| Crystal | Case | Method | Remark | Result |
|---|---|---|---|---|
| twin boundary on (214) in C11b MoSi<sub>2</sub> | - | r2SCAN + Landauer transport | this method missed its lab check on pure metals' clean boundaries; sensitive to the cell, as the crystal has few channels; may not be converged | specific resistance 10.3 fΩ m²; mean electron reflection probability 57.8 %; Landauer conductance per area 0.05637 ×10¹⁵ S/m² |
| about 10 Å of melt-quenched W<sub>5</sub>Si<sub>3</sub> sandwiched between fcc Cu(111) contacts | mean of 3 small samples, listed from the bottom up, close-packed rows parallel, the two leads twinned | r2SCAN + Landauer transport | this method missed its lab check on sharp joins of pure metals; a learned potential made the glass | specific resistance 2.55 fΩ m² |
| Σ19 (32-50) twin boundary in WC-type MoP | - | LAK + Landauer transport | the same calculation in r2SCAN missed its lab check on pure metals' clean boundaries | specific resistance 2.88 fΩ m²; mean electron reflection probability 62.7 %; Landauer conductance per area 0.2180 ×10¹⁵ S/m² |
| Ru(0001)/Si/Ru(0001) sandwich (hcp Ru, 7 Si atoms per nm²) | bottom-to-top order, close-packed directions parallel | PBEsol + Landauer transport | the same calculation in r2SCAN missed its lab check on sharp joins of pure metals; an idealized interface; a lower structure may exist | specific resistance 0.756 fΩ m²; mean electron reflection probability 56.1 %; Landauer conductance per area 0.7420 ×10¹⁵ S/m² |